Relaxed structures from a DFT study of these cases:
- O on N's site with added H near the interface of Al2O3 on GaN(0001)
- O on N's site near the interface of Al2O3 on GaN(0001)

They can include metastable forms and reference structures, such as a clean host or a free molecule. Learned potentials proposed many of the starting structures, and made any amorphous part.

A periodic cell (Al52Ga75H4N74O80, net moment 1 μB), relaxed in r2SCAN:
285
Lattice="11.4785 0 0 -0.4415 11.47 0 -0.3313 -0.3754 23.6772" pbc="T T T"
N 7.862 5.499 0.031
N 0.794 10.089 0.029
N 8.74 2.459 0.102
N 2.526 4.007 0.078
N 10.954 4.788 0.121
N 6.964 8.556 0.145
N 6.54 0.174 0.224
N 0.337 1.689 0.182
N 4.75 6.266 0.162
N 1.685 7.063 0.248
N 3.907 9.367 0.184
N 10.045 7.835 0.286
N 9.156 10.891 0.279
Ga 5.161 1.486 0.666
Ga 2.159 2.193 0.694
Ga 7.355 3.74 0.667
Ga 4.315 4.47 0.743
Ga 2.545 10.629 0.738
Ga 8.3 0.734 0.844
Ga 10.474 3.009 0.76
Ga 1.224 5.245 0.797
Ga 9.575 6.007 0.797
Ga 6.557 6.752 0.766
Ga 3.484 7.575 0.811
Ga 0.342 8.36 0.826
Ga 5.671 9.831 0.821
Ga 10.967 11.339 0.791
Ga 8.684 9.086 0.88
N 5.186 1.444 2.657
N 2.113 2.201 2.666
N 10.502 2.973 2.714
N 7.396 3.731 2.668
N 4.31 4.492 2.707
N 1.228 5.265 2.745
N 9.611 6.018 2.748
N 6.532 6.79 2.726
N 3.439 7.565 2.749
N 2.541 10.624 2.703
N 10.954 11.376 2.733
N 8.288 0.694 2.771
N 0.354 8.334 2.762
N 8.723 9.093 2.803
N 5.65 9.857 2.757
Ga 3.435 0.937 3.336
Ga 5.643 3.215 3.327
Ga 2.555 3.972 3.343
Ga 6.509 0.188 3.362
Ga 0.354 1.697 3.351
Ga 8.726 2.486 3.364
Ga 10.936 4.749 3.371
Ga 7.839 5.5 3.355
Ga 4.765 6.275 3.35
Ga 1.676 7.052 3.378
Ga 10.058 7.806 3.384
Ga 6.957 8.571 3.401
Ga 3.871 9.361 3.365
Ga 0.796 10.116 3.396
Ga 9.18 10.886 3.393
N 6.518 0.182 5.314
N 3.425 0.935 5.298
N 0.348 1.691 5.312
N 8.741 2.47 5.323
N 5.645 3.223 5.291
N 2.545 3.978 5.319
N 10.942 4.747 5.342
N 7.85 5.515 5.31
N 4.761 6.289 5.307
N 1.666 7.044 5.343
N 10.062 7.807 5.336
N 6.967 8.587 5.344
N 3.867 9.355 5.319
N 0.784 10.104 5.342
N 9.185 10.88 5.342
Ga 5.187 1.446 5.946
Ga 7.408 3.736 5.949
Ga 4.324 4.5 5.919
Ga 1.229 5.258 5.895
Ga 6.533 6.796 5.947
Ga 3.44 7.568 5.944
Ga 11.389 -0.086 5.989
Ga 8.288 0.68 5.959
Ga 2.103 2.192 5.966
Ga 10.508 2.954 5.972
Ga 9.608 6.027 5.96
Ga 0.339 8.324 5.981
Ga 8.744 9.093 5.972
Ga 5.636 9.87 5.956
Ga 2.545 10.627 5.97
N -0.077 -0.095 7.948
N 8.292 0.667 7.914
N 5.173 1.451 7.895
N 2.09 2.203 7.931
N 10.524 2.951 7.938
N 7.416 3.741 7.903
N 4.309 4.516 7.868
O 1.221 5.261 7.946
N 9.614 6.023 7.915
N 6.54 6.815 7.894
N 3.425 7.566 7.897
N 0.343 8.303 7.938
N 8.766 9.089 7.924
N 5.632 9.881 7.905
N 2.53 10.625 7.922
Ga 8.731 2.443 8.545
Ga 5.642 3.23 8.508
Ga 4.773 6.302 8.496
Ga 6.978 8.619 8.518
Ga 3.869 9.369 8.542
Ga 6.51 0.202 8.557
Ga 3.425 0.923 8.585
Ga 0.347 1.663 8.64
Ga 2.62 3.93 8.566
Ga 10.834 4.725 8.611
Ga 7.835 5.53 8.562
Ga 1.693 7.12 8.603
Ga 10.06 7.791 8.596
Ga 0.786 10.089 8.616
Ga 9.192 10.878 8.582
N 5.631 3.255 10.434
N 4.782 6.322 10.416
N 6.484 0.251 10.505
N 3.399 0.925 10.541
N 8.74 2.451 10.483
N 2.6 3.976 10.503
N 7.816 5.534 10.524
N 10.068 7.752 10.548
N 6.988 8.668 10.45
N 3.852 9.374 10.482
N 9.216 10.886 10.529
N 0.345 1.631 10.634
N 10.876 4.741 10.558
N 1.696 7.024 10.558
N 0.801 10.015 10.58
Ga 1.223 5.213 11.01
Ga 7.394 3.719 11.055
Ga 4.384 4.562 11.08
Ga 6.513 6.873 11.075
Ga 3.495 7.589 11.097
Ga 8.77 9.112 11.098
Ga 5.632 9.925 11.065
Ga 8.277 0.666 11.182
Ga 5.145 1.522 11.176
Ga 2.12 2.205 11.213
Ga 10.474 2.917 11.157
Ga 2.537 10.61 11.212
Ga 9.53 6.025 11.292
Ga 0.333 8.239 11.267
Ga -0.513 11.266 11.305
H 8.3 0.611 12.716
O 1.103 5.034 12.838
O 6.579 7.391 12.839
O 4.783 1.945 12.95
O 7.316 3.37 12.879
O 4.777 4.785 12.921
O 3.877 7.511 12.897
O 9.072 8.965 12.928
O 5.331 10.001 12.881
O 1.837 2.462 13.047
O 10.395 3.006 13.09
O 9.024 6.134 13.147
O -0.25 10.705 13.099
O 2.555 10.84 13.095
O 0.225 7.855 13.171
Al 5.605 3.314 13.75
Al 8.136 7.678 13.67
Al 0.51 3.594 13.798
Al 5.293 8.389 13.813
Al 8.725 2.908 13.893
Al 4.028 6.069 13.926
Al 0.839 6.382 13.945
Al 4.164 10.902 13.943
Al 10.567 9.202 14.079
Al 1.131 11.142 14.308
Al 2.849 2.405 14.526
O 8.653 1.335 14.754
O -0.288 5.234 14.83
O 2.427 6.198 14.767
Al 9.338 5.742 14.924
O 6.964 8.627 14.859
O 5.535 0.476 15.014
O 4.121 3.607 14.998
O 4.248 9.427 14.976
O 5.081 6.863 15.068
O 9.65 7.63 15.108
O 3.046 0.75 15.22
O 0.418 0.79 15.171
O 6.651 2.982 15.23
O 8.975 4.022 15.191
O 0.713 9.631 15.237
O 9.441 10.249 15.223
Al 10.145 0.506 15.369
O 1.364 3.15 15.363
Al 7.024 1.178 15.595
O 7.526 5.947 15.659
Al 7.959 9.646 15.95
Al 6.5 7.323 16.132
Al 7.459 4.226 16.295
Al 4.499 0.847 16.502
Al 2.42 6.497 16.514
Al 0.626 1.977 16.634
Al -0.159 5.068 16.635
O 7.252 11.1 16.563
Al 4.343 3.969 16.728
Al 4.069 9.165 16.666
O 10.327 1.441 16.843
O 2.586 8.222 16.85
O 0.745 6.501 16.905
Al 0.977 9.108 16.894
O 9.729 5.831 16.96
Al 9.621 7.617 17.026
O 7.969 8.276 17.088
O 6.145 1.448 17.211
O 3.811 2.374 17.28
O 5.92 4.529 17.372
O 3.229 5.219 17.417
O 5.327 8.062 17.353
O 10.768 8.909 17.439
O -0.015 3.555 17.508
O 3.976 10.76 17.462
O 8.503 3.825 17.776
Al 9.563 2.465 18.026
Al 7.144 0.377 18.083
O 1.508 1.396 18.116
O 1.556 9.863 18.476
Al 9.059 5.366 18.698
O 8.492 1.197 18.76
Al 3.297 2.326 18.97
O 9.696 7.228 19.004
Al 5.07 7.683 19.067
Al 10.267 9.31 19.121
Al 1.529 -0.016 19.208
Al 5.89 4.643 19.202
O 2.13 3.682 19.345
O 8.676 10.129 19.349
O 5.904 10.802 19.254
O -0.633 11.026 19.311
Al 0.308 3.475 19.386
O 10.707 4.966 19.445
Al 2.926 5.325 19.374
O 4.645 6.017 19.423
O 3.745 8.819 19.424
Al 4.089 10.66 19.361
O 10.563 2.202 19.504
O 1.674 6.648 19.459
O 3.393 0.61 19.6
Al 1.943 8.452 19.65
Al 9.86 0.507 19.678
O 4.803 3.276 19.668
O 7.534 5.215 19.704
Al -0.195 6.672 19.815
O 6.499 8.098 19.935
Al 7.11 9.692 19.864
O 0.114 8.508 20.078
O 1.579 -0.276 21.136
O 6.73 2.09 21.334
O 0.534 3.628 21.309
O 3.042 5.139 21.301
O 3.977 10.626 21.323
O 9.32 0.632 21.41
O 3.4 2.29 21.548
O 5.804 4.775 21.524
O 2.039 8.654 21.47
Al 5.237 2.942 21.551
O 8.962 3.86 21.575
Al 7.602 5.135 21.647
O 10.784 6.322 21.556
O 7.238 9.763 21.633
Al 3.163 0.461 21.674
O 8.021 6.924 21.722
O 4.828 7.646 21.738
O 10.022 9.266 21.732
Al 0.474 9.595 21.761
Al 8.345 2.136 21.892
Al 2.232 3.646 21.866
Al 10.606 4.523 21.916
Al 6.631 8.072 21.885
Al 4.477 5.899 21.977
Al 3.664 9.008 22.008
Al 9.628 7.529 22.138
Al 8.762 10.481 22.139
H -0.016 1.291 22.837
H 6.245 -0.231 22.88
H 1.35 6.713 22.904
N 3.093 0.512 23.645
N 5.26 2.867 23.64

A periodic cell (Al52Ga75H4N74O80, charge +1), relaxed in HSE06:
285
Lattice="11.4785 0 0 -0.4415 11.47 0 -0.3313 -0.3754 23.6772" pbc="T T T"
N 7.859 5.5 0.048
N 0.793 10.089 0.042
N 8.74 2.459 0.119
N 2.524 4.007 0.082
N 10.954 4.787 0.131
N 6.538 0.174 0.238
N 0.335 1.689 0.2
N 4.746 6.268 0.175
N 6.961 8.557 0.155
N 3.902 9.366 0.188
N 1.682 7.063 0.264
N 10.043 7.833 0.296
N 9.154 10.891 0.283
Ga 5.158 1.485 0.67
Ga 2.158 2.195 0.697
Ga 7.353 3.74 0.671
Ga 4.311 4.471 0.747
Ga 2.544 10.629 0.739
Ga 8.299 0.732 0.849
Ga 10.474 3.01 0.769
Ga 1.224 5.243 0.8
Ga 9.574 6.005 0.799
Ga 6.554 6.753 0.768
Ga 3.481 7.577 0.816
Ga 0.339 8.36 0.832
Ga 5.666 9.83 0.823
Ga 10.964 11.338 0.795
Ga 8.682 9.087 0.88
N 5.184 1.444 2.667
N 2.112 2.204 2.677
N 10.502 2.974 2.727
N 7.396 3.731 2.679
N 4.307 4.493 2.718
N 6.53 6.79 2.734
N 2.54 10.624 2.71
N 10.953 11.376 2.742
N 8.288 0.694 2.779
N 1.228 5.265 2.756
N 9.612 6.017 2.757
N 3.437 7.566 2.76
N 0.353 8.333 2.773
N 8.723 9.094 2.807
N 5.647 9.857 2.764
Ga 3.433 0.936 3.336
Ga 5.641 3.216 3.326
Ga 2.553 3.973 3.346
Ga 6.508 0.187 3.362
Ga 0.353 1.697 3.352
Ga 8.724 2.485 3.365
Ga 10.935 4.75 3.374
Ga 7.838 5.501 3.354
Ga 4.764 6.276 3.35
Ga 1.674 7.053 3.381
Ga 10.055 7.807 3.383
Ga 6.956 8.572 3.399
Ga 3.87 9.362 3.366
Ga 0.795 10.117 3.396
Ga 9.178 10.886 3.393
N 6.517 0.183 5.316
N 3.423 0.937 5.303
N 0.347 1.692 5.317
N 8.741 2.471 5.327
N 5.643 3.225 5.294
N 2.542 3.982 5.331
N 7.85 5.517 5.312
N 4.76 6.291 5.311
N 10.062 7.808 5.34
N 6.967 8.589 5.346
N 3.866 9.357 5.324
N 0.784 10.105 5.346
N 9.185 10.882 5.345
N 10.943 4.749 5.354
N 1.665 7.042 5.354
Ga 5.187 1.447 5.943
Ga 7.407 3.738 5.944
Ga 4.325 4.502 5.916
Ga 1.227 5.259 5.886
Ga 6.534 6.798 5.943
Ga 3.442 7.57 5.942
Ga 11.388 -0.087 5.987
Ga 8.288 0.68 5.955
Ga 2.102 2.191 5.965
Ga 10.507 2.953 5.969
Ga 9.605 6.03 5.956
Ga 0.337 8.327 5.978
Ga 8.743 9.094 5.968
Ga 5.636 9.871 5.951
Ga 2.545 10.629 5.968
N -0.074 -0.096 7.947
N 8.295 0.67 7.911
N 5.172 1.453 7.892
N 2.087 2.208 7.932
N 10.531 2.956 7.936
N 7.417 3.744 7.897
N 4.305 4.52 7.865
N 9.619 6.023 7.912
N 6.543 6.815 7.891
N 3.424 7.564 7.897
N 0.345 8.3 7.936
N 8.767 9.089 7.921
N 5.632 9.881 7.901
N 2.529 10.627 7.92
O 1.22 5.261 7.955
Ga 8.731 2.447 8.537
Ga 5.642 3.232 8.5
Ga 4.779 6.303 8.493
Ga 6.979 8.62 8.515
Ga 3.869 9.372 8.538
Ga 6.511 0.203 8.551
Ga 3.426 0.925 8.583
Ga 0.346 1.66 8.639
Ga 2.628 3.926 8.565
Ga 10.824 4.724 8.609
Ga 7.836 5.531 8.557
Ga 1.697 7.13 8.601
Ga 10.059 7.795 8.592
Ga 0.788 10.089 8.615
Ga 9.192 10.878 8.578
N 5.63 3.26 10.421
N 4.786 6.322 10.411
N 6.989 8.671 10.444
N 6.487 0.252 10.496
N 3.396 0.93 10.533
N 8.744 2.461 10.468
N 2.595 3.984 10.492
N 10.883 4.745 10.544
N 7.818 5.536 10.515
N 1.699 7.023 10.544
N 10.071 7.753 10.539
N 3.851 9.377 10.474
N 9.219 10.887 10.523
N 0.346 1.635 10.627
N 0.804 10.014 10.575
Ga 7.392 3.721 11.05
Ga 1.224 5.218 11.017
Ga 4.386 4.562 11.078
Ga 6.518 6.877 11.074
Ga 3.502 7.591 11.089
Ga 8.771 9.113 11.098
Ga 5.632 9.927 11.064
Ga 8.281 0.675 11.167
Ga 5.15 1.523 11.163
Ga 2.121 2.209 11.212
Ga 10.473 2.921 11.156
Ga 2.539 10.614 11.212
Ga 9.529 6.031 11.285
Ga 0.334 8.24 11.264
Ga -0.511 11.265 11.303
H 8.324 0.644 12.705
O 1.091 5.041 12.834
O 6.596 7.396 12.832
O 4.794 1.943 12.927
O 7.312 3.372 12.866
O 4.76 4.776 12.917
O 3.889 7.51 12.882
O 9.085 8.961 12.919
O 5.326 10 12.873
O 1.84 2.477 13.039
O 10.39 3.016 13.076
O 9.041 6.137 13.133
O -0.24 10.707 13.092
O 2.556 10.835 13.089
O 0.235 7.85 13.156
Al 5.599 3.301 13.748
Al 8.151 7.678 13.672
Al 0.504 3.602 13.799
Al 5.305 8.391 13.811
Al 8.711 2.907 13.892
Al 4.038 6.078 13.917
Al 4.162 10.898 13.945
Al 0.841 6.383 13.954
Al 10.573 9.208 14.079
Al 1.132 11.132 14.317
Al 2.837 2.398 14.53
O 8.657 1.331 14.744
O -0.283 5.228 14.828
O 2.439 6.197 14.754
O 6.973 8.628 14.849
Al 9.34 5.741 14.923
O 5.533 0.479 15.005
O 4.125 3.58 14.999
O 4.26 9.426 14.975
O 5.093 6.872 15.052
O 9.645 7.628 15.099
O 3.047 0.74 15.209
O 0.422 0.779 15.183
O 6.666 2.978 15.214
O 8.972 4.027 15.179
O 0.704 9.614 15.231
O 9.446 10.254 15.213
Al 10.148 0.509 15.373
O 1.356 3.14 15.353
Al 7.027 1.172 15.586
O 7.53 5.95 15.658
Al 7.969 9.644 15.938
Al 6.507 7.33 16.125
Al 7.461 4.227 16.288
Al 4.505 0.843 16.499
Al 2.432 6.498 16.503
O 7.26 11.097 16.549
Al 0.627 1.984 16.642
Al -0.15 5.082 16.636
Al 4.34 3.956 16.729
Al 4.076 9.164 16.665
O 10.328 1.471 16.831
O 2.596 8.221 16.839
O 0.747 6.534 16.856
Al 0.97 9.071 16.887
O 9.735 5.828 16.953
Al 9.613 7.61 17.03
O 7.968 8.279 17.078
O 6.153 1.439 17.197
O 3.813 2.362 17.286
O 5.918 4.517 17.366
O 3.222 5.212 17.409
O 5.329 8.056 17.351
O 10.758 8.903 17.438
O 0.019 3.576 17.51
O 3.98 10.758 17.462
O 8.506 3.827 17.77
Al 9.548 2.46 18.029
Al 7.145 0.363 18.071
O 1.506 1.401 18.128
O 1.543 9.847 18.47
Al 9.059 5.36 18.701
O 8.494 1.181 18.751
Al 3.292 2.321 18.973
O 9.69 7.21 18.996
Al 5.066 7.683 19.067
Al 10.275 9.32 19.117
Al 1.531 -0.023 19.204
Al 5.886 4.64 19.194
O 5.906 10.797 19.25
O -0.634 11.032 19.312
Al 0.308 3.474 19.384
O 2.134 3.68 19.365
Al 2.924 5.324 19.378
O 4.643 6.015 19.416
O 1.662 6.645 19.45
O 3.739 8.816 19.427
O 8.683 10.123 19.375
Al 4.088 10.655 19.361
O 10.554 2.207 19.497
O 10.704 4.962 19.452
O 3.388 0.602 19.603
Al 9.858 0.51 19.685
O 4.803 3.277 19.674
O 7.53 5.201 19.708
Al 1.933 8.449 19.651
Al -0.207 6.668 19.82
O 6.487 8.104 19.946
Al 7.11 9.693 19.875
O 0.102 8.503 20.083
O 1.578 -0.285 21.138
O 0.531 3.627 21.315
O 3.042 5.142 21.306
O 3.972 10.623 21.326
O 9.316 0.636 21.417
O 6.729 2.102 21.357
O 5.8 4.777 21.54
O 2.031 8.648 21.471
O 3.403 2.286 21.556
Al 5.234 2.949 21.554
O 8.959 3.861 21.593
Al 7.597 5.131 21.649
O 10.774 6.319 21.561
O 7.238 9.759 21.644
Al 3.16 0.456 21.673
O 8.014 6.921 21.732
O 4.824 7.644 21.75
O 10.027 9.263 21.753
Al 0.472 9.593 21.767
Al 8.342 2.139 21.907
Al 2.233 3.646 21.86
Al 10.604 4.521 21.918
Al 6.626 8.07 21.891
Al 4.474 5.898 21.987
Al 3.656 9.004 22.006
Al 9.622 7.527 22.145
Al 8.763 10.479 22.139
H 6.243 -0.233 22.896
H -0.019 1.295 22.858
H 1.346 6.714 22.923
N 3.091 0.513 23.655
N 5.257 2.867 23.661

A periodic cell (Al52Ga75H4N74O80, charge -1), relaxed in HSE06:
285
Lattice="11.4785 0 0 -0.4415 11.47 0 -0.3313 -0.3754 23.6772" pbc="T T T"
N 7.875 5.492 0.036
N 0.804 10.081 0.035
N 8.753 2.449 0.11
N 2.54 3.995 0.056
N 10.964 4.777 0.11
N 4.764 6.266 0.148
N 6.553 0.163 0.236
N 0.338 1.675 0.172
N 1.696 7.059 0.238
N 6.974 8.55 0.151
N 3.918 9.359 0.182
N 10.056 7.826 0.287
N 9.165 10.882 0.281
Ga 5.172 1.475 0.669
Ga 2.164 2.175 0.669
Ga 7.371 3.732 0.676
Ga 4.334 4.465 0.719
Ga 2.556 10.617 0.744
Ga 10.49 3.002 0.769
Ga 1.237 5.237 0.781
Ga 9.592 5.996 0.804
Ga 6.568 6.744 0.772
Ga 3.492 7.565 0.813
Ga 0.354 8.347 0.836
Ga 5.678 9.82 0.834
Ga 10.977 11.329 0.802
Ga 8.313 0.725 0.859
Ga 8.697 9.076 0.888
N 2.12 2.163 2.62
N 5.198 1.434 2.654
N 10.52 2.965 2.713
N 7.418 3.721 2.67
N 4.351 4.487 2.66
N 1.25 5.246 2.708
N 9.632 6.006 2.749
N 6.549 6.779 2.729
N 3.451 7.55 2.743
N 2.552 10.604 2.704
N 10.965 11.36 2.74
N 8.302 0.687 2.782
N 0.366 8.316 2.764
N 8.736 9.082 2.809
N 5.658 9.845 2.767
Ga 3.442 0.923 3.335
Ga 5.658 3.21 3.326
Ga 2.589 3.942 3.275
Ga 6.518 0.179 3.37
Ga 0.368 1.69 3.353
Ga 8.749 2.482 3.381
Ga 10.976 4.742 3.397
Ga 7.862 5.491 3.367
Ga 4.775 6.262 3.35
Ga 1.686 7.016 3.398
Ga 10.074 7.791 3.399
Ga 6.969 8.559 3.411
Ga 3.876 9.338 3.381
Ga 0.807 10.095 3.409
Ga 9.191 10.874 3.405
N 2.644 3.883 5.161
N 6.528 0.172 5.317
N 3.439 0.901 5.29
N 0.354 1.684 5.309
N 8.764 2.465 5.336
N 5.678 3.21 5.282
N 10.984 4.744 5.334
N 7.868 5.512 5.319
N 4.768 6.282 5.302
N 1.672 7.008 5.327
N 10.072 7.797 5.35
N 3.872 9.331 5.332
N 6.976 8.58 5.351
N 0.788 10.085 5.352
N 9.191 10.87 5.35
Ga 5.191 1.443 5.939
Ga 2.124 2.194 5.943
Ga 4.325 4.479 5.898
Ga -0.079 -0.089 5.991
Ga 8.298 0.678 5.962
Ga 10.54 2.984 5.989
Ga 7.424 3.732 5.958
Ga 9.651 6.001 5.972
Ga 6.534 6.785 5.951
Ga 3.413 7.534 5.961
Ga 0.368 8.279 5.99
Ga 8.756 9.08 5.983
Ga 5.637 9.859 5.959
Ga 2.551 10.611 5.977
Ga 1.37 5.132 6.074
N 4.319 4.522 7.847
N -0.093 -0.076 7.948
N 8.282 0.669 7.916
N 5.166 1.456 7.888
N 2.08 2.199 7.91
N 7.403 3.743 7.911
N 9.571 6.035 7.931
N 6.512 6.828 7.897
N 3.39 7.577 7.924
N 8.756 9.094 7.935
N 5.623 9.885 7.907
N 2.525 10.636 7.928
N 10.504 2.979 7.963
N 0.329 8.334 7.955
Ga 2.447 4.093 8.337
Ga 8.717 2.448 8.549
Ga 5.607 3.244 8.505
Ga 4.74 6.299 8.495
Ga 6.966 8.622 8.521
Ga 3.857 9.376 8.547
Ga 6.496 0.21 8.552
Ga 3.407 0.957 8.575
Ga 0.343 1.692 8.627
Ga 7.798 5.541 8.563
Ga 10.053 7.794 8.608
Ga 0.773 10.116 8.613
Ga 9.184 10.885 8.582
Ga 10.733 4.743 8.724
Ga 1.664 7.188 8.714
O 1 5.428 8.84
N 5.612 3.267 10.434
N 2.586 3.989 10.445
N 4.753 6.34 10.422
N 6.465 0.263 10.501
N 3.381 0.944 10.533
N 8.706 2.447 10.486
N 7.773 5.551 10.53
N 6.974 8.68 10.456
N 3.85 9.405 10.488
N 9.202 10.895 10.532
N 0.322 1.656 10.629
N 10.057 7.76 10.567
N 0.782 10.052 10.581
N 10.747 4.722 10.682
N 1.709 7.133 10.69
Ga 1.18 5.246 10.9
Ga 4.324 4.562 11.046
Ga 7.368 3.728 11.05
Ga 6.479 6.885 11.078
Ga 3.494 7.628 11.13
Ga 8.759 9.119 11.1
Ga 5.621 9.943 11.067
Ga 8.253 0.673 11.173
Ga 5.122 1.54 11.163
Ga 2.112 2.265 11.159
Ga 10.429 2.91 11.192
Ga 2.524 10.64 11.201
Ga -0.082 -0.173 11.295
Ga 9.482 6.032 11.321
Ga 0.317 8.283 11.306
H 8.289 0.62 12.714
O 1.076 5.027 12.797
O 6.577 7.415 12.843
O 7.309 3.381 12.88
O 4.753 4.784 12.914
O 3.906 7.538 12.919
O 9.062 8.981 12.936
O 5.331 10.018 12.888
O 4.783 1.941 12.953
O 1.841 2.457 13.023
O 10.386 2.963 13.129
O -0.256 10.712 13.097
O 2.55 10.842 13.097
O 8.992 6.156 13.172
O 0.193 7.868 13.206
Al 5.596 3.319 13.739
Al 8.128 7.697 13.677
Al 0.522 3.586 13.757
Al 5.297 8.407 13.818
Al 8.709 2.912 13.905
Al 4.038 6.083 13.914
Al 0.833 6.365 13.902
Al 4.157 10.911 13.943
Al 10.561 9.212 14.082
Al 1.124 11.141 14.302
Al 2.853 2.401 14.495
O 2.424 6.199 14.742
O 8.643 1.337 14.762
O -0.299 5.259 14.826
Al 9.329 5.757 14.932
O 6.961 8.632 14.872
O 5.528 0.48 15.019
O 4.123 3.588 15.005
O 4.254 9.44 14.984
O 5.078 6.865 15.081
O 9.62 7.646 15.127
O 0.421 0.79 15.172
O 3.047 0.757 15.22
O 6.652 2.986 15.227
O 8.96 4.039 15.192
O 0.707 9.641 15.246
O 9.443 10.263 15.228
O 1.361 3.15 15.336
Al 10.148 0.52 15.358
Al 7.016 1.18 15.592
O 7.52 5.954 15.701
Al 7.968 9.646 15.95
Al 6.494 7.333 16.137
Al 7.456 4.228 16.299
Al 4.494 0.849 16.5
Al 2.425 6.494 16.489
Al 0.636 1.986 16.62
Al -0.152 5.077 16.619
O 7.249 11.096 16.556
Al 4.344 3.958 16.73
Al 4.068 9.165 16.667
O 10.333 1.466 16.825
O 2.588 8.219 16.837
O 0.759 6.5 16.909
Al 0.974 9.09 16.888
O 9.737 5.833 16.968
Al 9.608 7.617 17.033
O 7.965 8.293 17.103
O 6.148 1.441 17.209
O 3.818 2.369 17.302
O 5.919 4.51 17.384
O 3.235 5.223 17.409
O 5.325 8.066 17.361
O 10.768 8.897 17.446
O 0.01 3.569 17.5
O 3.977 10.759 17.465
O 8.51 3.822 17.777
Al 9.562 2.459 18.021
Al 7.147 0.365 18.073
O 1.495 1.395 18.115
O 1.552 9.852 18.472
O 8.502 1.179 18.747
Al 9.069 5.357 18.698
Al 3.325 2.329 18.996
O 9.698 7.219 19.009
Al 5.072 7.684 19.073
Al 10.278 9.308 19.125
Al 1.533 -0.019 19.198
Al 5.9 4.64 19.209
O 5.911 10.795 19.25
O -0.629 11.023 19.314
Al 0.319 3.468 19.369
O 2.147 3.679 19.35
O 10.714 4.958 19.447
Al 2.931 5.328 19.365
O 4.653 6.015 19.421
O 3.743 8.816 19.421
O 8.688 10.123 19.369
Al 4.092 10.653 19.356
O 10.563 2.202 19.493
O 1.677 6.647 19.464
O 3.393 0.601 19.594
Al 9.864 0.504 19.679
O 4.824 3.271 19.683
O 7.545 5.207 19.707
Al 1.941 8.45 19.651
Al -0.194 6.665 19.812
O 6.499 8.101 19.941
Al 7.117 9.69 19.869
O 0.116 8.5 20.083
O 1.586 -0.286 21.131
O 6.748 2.091 21.335
O 0.544 3.624 21.296
O 3.057 5.135 21.292
O 3.982 10.619 21.313
O 9.326 0.628 21.41
O 3.41 2.278 21.531
O 5.817 4.774 21.523
O 2.045 8.653 21.468
Al 5.257 2.938 21.563
O 8.97 3.853 21.579
O 10.784 6.314 21.551
O 7.247 9.758 21.637
Al 3.169 0.449 21.67
Al 7.613 5.129 21.657
O 8.026 6.921 21.726
O 4.836 7.646 21.733
O 10.033 9.26 21.74
Al 2.244 3.641 21.848
Al 0.484 9.592 21.769
Al 8.355 2.133 21.905
Al 10.615 4.514 21.908
Al 6.639 8.069 21.894
Al 4.488 5.898 21.969
Al 3.669 9.005 22.008
Al 9.635 7.522 22.142
Al 8.772 10.474 22.141
H -0.034 1.271 22.831
H 6.264 -0.247 22.896
H 1.361 6.721 22.898
N 3.109 0.497 23.634
N 5.279 2.853 23.631
